Calculated properties

According to HSE06 hybrid DFT, a Br dopant on an O site in monoclinic HfO$_{2}$ (P2$_{1}$/c, #14) (oxygen site having 3 hafnium neighbours, mean distance 2.08 Å, excess of spin-up over spin-down worth 0 μB at charge +3 and 1 μB at charge +2) (remark: it has rearranged away from the named sites; a lower electronic state was found; one charge is never the lowest (negative U); such barriers missed their lab check, and real ones can be far lower) has a nonradiative electron capture barrier in the Marcus approximation, charge state +3 before capture of 0.43 eV.
According to HSE06 hybrid DFT, a Pd–H defect pair (Pd$_{Si}$–H$_{i}$) in c-Si (total magnetic moment 1 μB for q = 0 and 0 μB for q = -1) (remark: the spin is unsure; other motions may carry the capture; one vibration describes it poorly; such barriers missed their lab check, and real ones can be far lower) has a Marcus hole-capture barrier, q = -1 of 0.50 eV.